formula  symmetry  theory  result
La5IrSe4  I4/mmm  r²SCAN+rVV10  formation energy from the elements -1.96 eV per atom
tetragonal Cu2CdGeSe4  -  r2SCAN  volume per atom 23.1 Å³/atom
CsCuAu2S2  C2/m  DD-r²SCANH with spin-orbit coupling  computed Eg 2.40 eV
cubic Zr6AgIn  Pm-3  r2SCAN  r2SCAN plasma frequency 3.30 eV; r2SCAN resistivity of a square wire of width 8 nm at 300 K 68.8 micro-ohm cm; electron-phonon resistivity at 77 K in the Ziman approximation 8.58 micro-ohm cm; Drude mean free time of electrons at 300 K from the r2SCAN functional 9.0 fs; r2SCAN phonon-limited TCR at 300 K 0.355 % per K; resistivity ratio of the least conductive to the most conductive direction at the r2SCAN level 1.00